## thermal ALD of Mo on Mo(321) from Mo((CH3)3CN)2(N(CH3)2)2, then SiH4, doses: 10 Pa for 2 s then 100 Pa for 10 s, with 5 s purges
a mean-field microkinetic model on rev-vdW-DF2 (worse than guessing on published processes) results
remark: this model missed its lab check; every site acts as a step edge in the model; the model has no sink for the precursor's carbon, so any that stays limits growth; saturation is unsure, as dense layers rebuild the surface; no growth of Mo, with solid Si3N4 favoured; that may be false, as this functional puts deposition too far uphill
net growth per cycle of molybdenum at a deposition temperature of 200 °C: 0.00 atoms/nm²

## thermal ABC-type ALD of Mo$_{3}$Si (A = MoF$_{5}$, B = SiCl$_{4}$, C = H$_{2}$) on Si-terminated Mo$_{3}$Si(110), doses: 10 Pa for 2 s then 100 Pa for 10 s then 100 Pa for 10 s, with 5 s purges
a mean-field microkinetic model on RPBE//rev-vdW-DF2 (worse than guessing on published processes) results
remark: this model missed its lab check; growth from the precursor alone may be false; saturation is unsure, as dense layers rebuild the surface; etching; that may be false, as this functional puts deposition too far uphill; etching may be this functional's error
net growth per cycle of molybdenum at a deposition temperature of 300 °C: -0.46 atoms/nm²
net growth per cycle of silicon at a deposition temperature of 300 °C: -0.15 atoms/nm²
net growth per cycle of molybdenum at a deposition temperature of 400 °C: -3.1 atoms/nm²
net growth per cycle of silicon at a deposition temperature of 400 °C: -1.1 atoms/nm²